Calculated properties

Ti2Co3Ir2Pt (C2/m); HSE06; volume: 13 Å³ per atom
ZnSnBi2 (I-42d); PET-OMat-S (machine-learned potential); volume: 36 Å³ per atom
NiAu4Cu5 (P4/mmm); PBEsol; volume: 14 Å³ per atom
VRuGa (I4mm); PET-OMat-S (machine-learned potential); volume: 14 Å³ per atom
ordered Rb0.25K0.75Cl2 (P1); PET-MAD-S 1.6 (machine-learned potential); volume: 33 Å³ per atom
Na2Lu2S3O (C2); HSE06 (remark: doubtful: the cell's symmetry or starting geometry may have kept it from a lower structure); volume: 19 Å³ per atom
Li3TaNb2Co3Al3 (Cc); r2SCAN; volume: 13 Å³ per atom
RuPdGa2 (Cmmm); r2SCAN; volume: 14 Å³ per atom